Computed values

| Formula | Symmetry | Functional | Remark | Excess enthalpy over a mechanical mixture of Cm In6P2As3Sb and Cm Al6P2As3Sb [meV per atom] |
|---|---|---|---|---|
| Al4In2P2As3Sb | Cm | DFT-PBE | doubtful: it includes the strain energy of another functional's geometry | 12.04 |
| AlIn5P2As3Sb | Cm | DFT-r2SCAN | - | 14.79 |